Compound; Symmetry; System; Method; Remark; Result
tetragonal HfO4Si; I41/amd, No. 141; hydrogen interstitial next to a missing oxygen atom, charge -3, C1 symmetry, local vibrational mode: the highest of 2, mainly a stretch of Hf-H; r2SCAN; -; "share of the mode's kinetic energy (on the defect's H) 0.99; angle of the motion from the c axis (for the defect's H) 82 degrees"
gas-phase reaction HfEt4 + H2O → HfEt3(OH) + C2H6; -; -; transition-state theory on ωB97M-V//PBE0-D3(BJ); "not checked against measurements; the reactants first form a complex; the barrier from the reactants' complex may be much higher"; "log10 of the rate per molecule in s⁻¹ under 100 Pa of the co-reactant (200 °C) 3.2; log10 of the rate per molecule in s⁻¹ under 100 Pa of the co-reactant (300 °C) 2.9; log10 of the rate per molecule in s⁻¹ under 100 Pa of the co-reactant (400 °C) 2.8"
unsupported 6-cation-layer HfO2 (100) slab cleaved from the antipolar Pbca phase; -; indexed with a = 10.0 Å, b = 5.2 Å, c = 5.0 Å, coverage of 2 HCl per 26 Å² on each surface; PBEsol on r2SCAN+rVV10 geometries; not checked against measurements; "surface energy (mean of both faces, relative to the crystal and free HCl at 0 K) -0.22 J/m²; energy relative to the bulk monoclinic (P21/c) phase and free HCl at 0 K -18.8 meV per cation; energy of the crystal that it was cut from relative to the bulk monoclinic (P21/c) phase 42.3 meV per cation; energy change from the bare film (per HCl taken up, negative if favorable) -1.782 eV"
amorphous Al2O3 with 7.2 OH per nm²; -; "reaction [C5H7O2]* + Mo(C6H6)2 → [C5H7O2]Mo(C6H6)* + C6H6 at a full inhibitor layer of acetylacetone (enol) (bound by Hacac + OH* → C5H7O2* + H2O; 3.6 per nm²), 1.11 nm² cell, gas at 10 Pa"; transition-state theory on rev-vdW-DF2//r2SCAN+rVV10; "not checked against measurements; a structure isn't fully relaxed; from a constrained structure, not a true saddle; one patch of a glass that a learned potential made; the slab has a lower form; the top may be a constrained point on the way into the layer; the true top may be higher; with estimated vibrations"; "log10 of the net rate per site in s⁻¹, ignoring competing reactions (150 °C) -15.8; log10 of the net rate per site in s⁻¹, ignoring competing reactions (250 °C) -12.6; log10 of the net rate per site in s⁻¹, ignoring competing reactions (350 °C) -10.4"
gas-phase reaction MoF6 + Si(NH2)4 → Mo(NHSi(NH2)3)F5 + HF; -; "second reactant: a molecular model of an amino group; surface modeled: silicon nitride"; ωB97X-D3(BJ); -; "reaction entropy at 298 K and 1 bar 4.6 J/(mol K); zero-point contribution to the reaction enthalpy -7.8 kJ/mol"
vapor-phase Al(OH)2 splitting into neutral Al(OH) and OH fragments; -; -; r2SCAN-D4//ωB97X-D3(BJ); not checked against measurements; bond dissociation energy at 0 K 3.57 eV
amorphous multicomponent oxide with In, Ga and Zn cations in a mole ratio of 1:3:2; -; "O atom (of a hydroxyl; neighbours Zn at 1.98 Å (which has 4 O), Ga at 2.08 Å (5 O), In at 2.21 Å (5 O); H at 1.016 Å; 1.02 Å from the defect) at interstitial H (charge -1; as a hydroxyl; nearest metals Zn at 2.2 Å, Ga at 2.5 Å, Ga at 2.7 Å, In at 2.8 Å and Ga at 3.0 Å)"; r2SCAN; "not checked against measurements; a learned potential made the glass; it may ionize in a larger cell; metals trap two of the electrons, and in HSE06 such forms are almost never as stable as charge +1; includes a lasting rearrangement of the glass; without the cell's charged background, about 0.2 eV higher per unit of positive charge; with the core hole its sign may differ"; "initial-state O 1s binding-energy shift (relative to its element's mean in the defect-free film) 0.21 eV; initial-state O 1s binding-energy shift (relative to the same atom without the defect) 0.95 eV"
H-WSTe/WSe2 heterobilayer with AbA BaB stacking (top layer S-W-Te from the bottom up); -; atomic planes listed from the bottom, A/B/C for anions, layers strained to share one in-plane unit cell; LDA; not checked against measurements; "interlayer spacing between the facing atomic planes 2.991 Å; electrostatic potential step (vacuum above minus below) 1314.9 mV; interlayer shear mode of rigid layers 16.0 cm-1; interlayer breathing mode of rigid layers 28.2 cm-1"
hexagonal Al5W; P6322, No. 182; randomly distributed substitutional W on Al sites, defect-to-lattice-site ratio 6.2:100, corresponding to 8% of the aluminum positions; PBEsol; -; "typical distance from W to the nearest W 2.78 Å; typical distance from W to the nearest Al 2.70 Å; typical distance from Al to the nearest Al 2.72 Å"
Y-doped rutile TiO2 with 2 Y replacing Ti and 2 interstitial Li per 8 formula units; -; lowest arrangement found, stress-free, space group Ima2, the ideal rutile cell's axes a ≤ b; r2SCAN+rVV10; "not checked against measurements; functionals disagree on how polar it is; the cell is polar, so this may be a frozen ferroelectric's response; undoped rutile TiO2 comes out much too soft; includes local shifts around the defects"; ionic polarization from formal charges 21.5 μC/cm²
the gas-phase protolysis WOCl4 + (CH3)2NNH2 → WO(CH3N(CH3)NH)Cl3 + HCl; -; -; transition-state theory with Eckart tunneling on ωB97M-V//ωB97X-D3(BJ); "this method missed its lab check on rates; overstated, as the saddle lies below the reactants"; "log10 of the rate constant in cm³ molecule⁻¹ s⁻¹ (100 °C, high-pressure limit) -11.6; log10 of the rate constant in cm³ molecule⁻¹ s⁻¹ (200 °C, high-pressure limit) -12.5; log10 of the rate constant in cm³ molecule⁻¹ s⁻¹ (300 °C, high-pressure limit) -13.0; log10 of the rate constant in cm³ molecule⁻¹ s⁻¹ (400 °C, high-pressure limit) -13.3"
dissociation of adsorbed SiBr4 into SiBr3* and Br* on Si-terminated TaSi2(10-12); -; -; harmonic transition-state theory on RPBE//rev-vdW-DF2; -; "log10 of the backward rate constant in s⁻¹ (300 °C, per site at unit coverages) 0.2; log10 of the reaction probability per collision from the gas (300 °C) -11.7"